{"formula": "amorphous In-Ga mixed oxide with a molar In-to-Ga ratio of 1:5", "case": "Ga atom (bonded to 4 O at 1.83 to 1.95 Å), defect-free, melt-quenched sample 3", "xc": "HSE06 on r2SCAN geometries", "remark": "such values missed their lab check; a learned potential made the glass; the sign means little, as η is near 1", "quadrupole coupling C_Q of ⁷¹Ga [MHz]": 26.4}
{"formula": "amorphous Ga-Zn oxide (Ga:Zn = 1:1)", "case": "Ga atom (bonded to 4 O; 2.43 Å from the defect) at interstitial H (charge -1; as a hydroxyl; nearest metals Ga at 2.4 Å, Ga at 2.6 Å, Zn at 2.7 Å, Ga at 2.8 Å and Ga at 2.8 Å)", "xc": "LAK on r2SCAN geometries", "remark": "such values missed their lab check; a learned potential made the glass; metals trap two of the electrons", "quadrupole coupling C_Q of ⁷¹Ga [MHz]": 19.9}
{"formula": "amorphous mixed oxide of indium, gallium and zinc in the atomic proportions 3:2:1", "case": "Ga atom (bonded to 4 O at 1.83 to 1.92 Å), defect-free, melt-quenched sample 5", "xc": "DFT (r2SCAN)", "remark": "such values missed their lab check; a learned potential made the glass", "quadrupole coupling C_Q of ⁷¹Ga [MHz]": 16.6, "field-gradient asymmetry η": 0.54}
{"formula": "amorphous In-Ga oxide (In:Ga = 1:2)", "case": "Ga atom (bonded to 5 O; to 4 O without the defect; 3.85 Å from the defect) at an O vacancy holding one H (charge +1; as H on metal; the missing O was bonded to 3 Ga; nearest metals Ga at 1.7 Å, Ga at 1.9 Å, Ga at 2.2 Å, In at 3.2 Å and Ga at 3.7 Å)", "xc": "HSE06 on r2SCAN geometries", "remark": "such values missed their lab check; a learned potential made the glass; includes a lasting rearrangement of the glass", "quadrupole coupling C_Q of ⁷¹Ga [MHz]": -15.5}
{"formula": "amorphous mixed oxide of indium, gallium and zinc in the atomic proportions 2:3:1", "case": "Ga atom (bonded to 4 O; 3.43 Å from the defect) at an O vacancy with one H 2.0 Å away (charge -1; as H on metal; the missing O was bonded to 1 In and 2 Ga; the metals nearest to the vacant site are In at 1.5 Å, Ga at 2.0 Å, Ga at 2.6 Å, Zn at 3.3 Å and Ga at 3.4 Å)", "xc": "HSE06 on r2SCAN geometries", "remark": "such values missed their lab check; a learned potential made the glass; it may ionize in a larger cell; metals trap two of the electrons, and in HSE06 such forms are almost never as stable as charge +1", "quadrupole coupling C_Q of ⁷¹Ga [MHz]": 10.1}
{"formula": "amorphous-phase Ga2O3", "case": "Ga atom (bonded to 4 O; 3.45 Å from the defect) at an O vacancy holding two H (charge +2; as one H on metal and a hydroxyl; the missing O was bonded to 3 Ga; nearest metals Ga at 1.7 Å, Ga at 2.1 Å, Ga at 2.9 Å, Ga at 3.3 Å and Ga at 3.4 Å)", "xc": "LAK on r2SCAN geometries", "remark": "such values missed their lab check; a learned potential made the glass; the sign means little, as η is near 1", "quadrupole coupling C_Q of ⁷¹Ga [MHz]": -19.5}
{"formula": "amorphous mixed oxide of indium, gallium and zinc in the atomic proportions 1:4:1", "case": "Ga atom (bonded to 4 O at 1.78 to 1.90 Å), defect-free, melt-quenched sample 4", "xc": "HSE06 on r2SCAN geometries", "remark": "such values missed their lab check; a learned potential made the glass; the sign means little, as η is near 1", "quadrupole coupling C_Q of ⁷¹Ga [MHz]": -23.5}
{"formula": "amorphous Ga-Zn mixed oxide with a molar Ga-to-Zn ratio of 2:1", "case": "Ga atom (bonded to 4 O at 1.83 to 1.88 Å), defect-free, melt-quenched sample 4", "xc": "HSE06 on r2SCAN geometries", "remark": "such values missed their lab check; a learned potential made the glass", "quadrupole coupling C_Q of ⁷¹Ga [MHz]": 6.3}
{"formula": "amorphous mixed oxide of indium, gallium and zinc in the atomic proportions 1:3:6", "case": "Ga atom (with a share of the trapped electrons; neighbours O at 1.89, 1.92 and 1.93 Å; nearest metal Zn at 2.37 Å; 3.08 Å from the defect) at an O vacancy holding one H (charge -1; as H on metal; the missing O was bonded to 2 Ga and 2 Zn; nearest metals Zn at 1.8 Å, Zn at 2.2 Å, Ga at 2.7 Å, Ga at 3.1 Å and Ga at 3.4 Å)", "xc": "LAK on r2SCAN geometries", "remark": "such values missed their lab check; a learned potential made the glass; it may ionize in a larger cell; metals trap two of the electrons, and in HSE06 such forms are almost never as stable as charge +1", "quadrupole coupling C_Q of ⁷¹Ga [MHz]": -22.9, "field-gradient asymmetry η": 0.35}
{"formula": "amorphous Ga-Zn mixed oxide with a molar Ga-to-Zn ratio of 5:1", "case": "Ga atom (with a share of the trapped electrons; neighbours O at 1.85, 1.97 and 2.01 Å; nearest metal Ga at 2.51 Å; 1.44 Å from the defect) at an O vacancy (charge 0; the missing O was bonded to 3 Ga; nearest metals Ga at 1.3 Å, Ga at 1.4 Å, Ga at 3.0 Å, Ga at 3.2 Å and Ga at 3.5 Å)", "xc": "HSE06 on r2SCAN geometries", "remark": "such values missed their lab check; a learned potential made the glass; includes a lasting rearrangement of the glass", "quadrupole coupling C_Q of ⁷¹Ga [MHz]": 27.5, "field-gradient asymmetry η": 0.84}
{"formula": "amorphous mixed oxide of indium, gallium and zinc in the atomic proportions 1:1:2", "case": "Ga atom (bonded to 4 O; 3.81 Å from the defect) at an O vacancy holding one H (charge -1; as H on metal; the missing O was bonded to 2 Ga and 1 Zn; nearest metals Ga at 1.5 Å, Ga at 1.7 Å, Zn at 2.1 Å, Zn at 3.2 Å and Zn at 3.4 Å)", "xc": "HSE06 on r2SCAN geometries", "remark": "such values missed their lab check; a learned potential made the glass; metals trap two of the electrons, and in HSE06 such forms are almost never as stable as charge +1", "quadrupole coupling C_Q of ⁷¹Ga [MHz]": -8.8}
{"formula": "InGaZnO4 (amorphous, quench rate = 3 K/ps)", "case": "Ga atom (bonded to 4 O; 2.47 Å from the defect) at an O vacancy with one H 2.9 Å away (charge -1; as H on metal; the missing O was bonded to 3 In; the metals nearest to the vacant site are In at 1.9 Å, In at 1.9 Å, In at 2.0 Å, Zn at 2.9 Å and Ga at 3.5 Å)", "xc": "DFT (r2SCAN)", "remark": "such values missed their lab check; a learned potential made the glass; metals trap two of the electrons, and in HSE06 such forms are almost never as stable as charge +1; includes a lasting rearrangement of the glass", "quadrupole coupling C_Q of ⁷¹Ga [MHz]": 27.0, "field-gradient asymmetry η": 0.32}
{"formula": "amorphous In-Ga mixed oxide with a molar In-to-Ga ratio of 1:1", "case": "Ga atom (bonded to 4 O; 2.63 Å from the defect) at an O vacancy with one H 3.2 Å away (charge -1; as H on metal; the missing O was bonded to 1 In and 2 Ga; the metals nearest to the vacant site are In at 1.7 Å, Ga at 1.7 Å, Ga at 2.2 Å, Ga at 2.6 Å and Ga at 3.5 Å)", "xc": "DFT (r2SCAN)", "remark": "such values missed their lab check; a learned potential made the glass; metals trap two of the electrons, and in HSE06 such forms are almost never as stable as charge +1; includes a lasting rearrangement of the glass", "quadrupole coupling C_Q of ⁷¹Ga [MHz]": -15.1, "field-gradient asymmetry η": 0.75}
{"formula": "amorphous mixed oxide of indium, gallium and zinc in the atomic proportions 3:1:1", "case": "Ga atom (bonded to 5 O; 3.69 Å from the defect) at an O vacancy holding two H (charge 0; as two H on metals; the missing O was bonded to 4 In; nearest metals In at 2.1 Å, In at 2.2 Å, In at 2.4 Å, In at 2.6 Å and In at 3.8 Å)", "xc": "LAK on r2SCAN geometries", "remark": "such values missed their lab check; a learned potential made the glass; the structure isn't a minimum in HSE06", "quadrupole coupling C_Q of ⁷¹Ga [MHz]": 11.1}
{"formula": "amorphous mixed oxide of indium, gallium and zinc in the atomic proportions 1:1:4", "case": "Ga atom (with a share of the trapped electrons; neighbours O at 1.92, 1.93 and 1.94 Å; nearest metal Zn at 2.49 Å; 1.62 Å from the defect) at an O vacancy holding one H (charge -1; as H on metal; the missing O was bonded to 1 Ga and 2 Zn; nearest metals Ga at 1.6 Å, Zn at 1.7 Å, Zn at 2.3 Å, Zn at 3.1 Å and Zn at 3.2 Å)", "xc": "HSE06 on r2SCAN geometries", "remark": "such values missed their lab check; a learned potential made the glass; metals trap two of the electrons, and in HSE06 such forms are almost never as stable as charge +1", "quadrupole coupling C_Q of ⁷¹Ga [MHz]": -24.5, "field-gradient asymmetry η": 0.33}
{"formula": "amorphous mixed oxide of indium, gallium and zinc in the atomic proportions 1:2:1", "case": "Ga atom (with a share of the trapped electrons; neighbours O at 1.87, 1.90 and 1.98 Å; nearest metal In at 2.66 Å; 1.6 Å from the defect) at an O vacancy (charge 0; the missing O was bonded to 1 In and 2 Ga; nearest metals Ga at 1.6 Å, In at 1.9 Å, Ga at 2.4 Å, Zn at 2.8 Å and In at 3.6 Å)", "xc": "HSE06 on r2SCAN geometries", "remark": "such values missed their lab check; a learned potential made the glass", "quadrupole coupling C_Q of ⁷¹Ga [MHz]": 22.4, "field-gradient asymmetry η": 0.73}
{"formula": "amorphous Ga-Zn mixed oxide with a molar Ga-to-Zn ratio of 1:5", "case": "Ga atom (bonded to 4 O; 2.88 Å from the defect) at an O vacancy holding two H (charge +2; as one H on metal and a hydroxyl; the missing O was bonded to 2 Ga and 1 Zn; nearest metals Ga at 1.7 Å, Zn at 2.0 Å, Ga at 2.9 Å, Zn at 3.0 Å and Ga at 3.3 Å)", "xc": "DFT (r2SCAN)", "remark": "such values missed their lab check; a learned potential made the glass", "quadrupole coupling C_Q of ⁷¹Ga [MHz]": -16.1, "field-gradient asymmetry η": 0.05}
{"formula": "amorphous Ga-Zn mixed oxide with a molar Ga-to-Zn ratio of 1:2", "case": "Ga atom (bonded to 5 O; to 4 O without the defect; 3.44 Å from the defect) at interstitial H (charge -1; as a hydroxyl; nearest metals Zn at 2.4 Å, Zn at 2.5 Å, Zn at 2.6 Å, Zn at 2.6 Å and Ga at 3.2 Å)", "xc": "LAK on r2SCAN geometries", "remark": "such values missed their lab check; a learned potential made the glass; metals trap two of the electrons, and in HSE06 such forms are almost never as stable as charge +1; includes a lasting rearrangement of the glass", "quadrupole coupling C_Q of ⁷¹Ga [MHz]": 16.6}